formula & system & theory & remark & result \\
\hline
the reaction Rh(acac)(CO)2* → Rh(CO)2* + acac* on Rh(111) precovered with 1.3 acac per nm² & 1.57 nm² cell, acac: acetylacetonate & r2SCAN+rVV10//rev-vdW-DF2 & the same calculation in rev-vdW-DF2 missed its lab check on clean surfaces' barriers; the slab's lower magnetic state isn't used & activation energy from the adsorbed reactant 1.37 eV; E_TS − E(gas-phase reactant) -2.52 eV; ΔE_a,app (covered − clean), with gas-phase reference states 0.47 eV \\
the reaction CH2C(C)CH* → CH2CC* + CH* on Ru(0001) precovered with 3.9 CN per nm² & 1.02 nm² cell & r2SCAN+rVV10//rev-vdW-DF2 & the same calculation in rev-vdW-DF2 missed its lab check on clean surfaces' barriers & activation energy from the adsorbed reactant 0.75 eV; ΔE_a,app (covered − clean), with gas-phase reference states 0.58 eV \\
reaction Mo(EtCp)* → Mo(cyclo[C(CH2CH2)CHCHCHCH])* + H* on Mo(110) & - & RPBE//rev-vdW-DF2 & - & activation energy from the adsorbed reactant 0.88 eV \\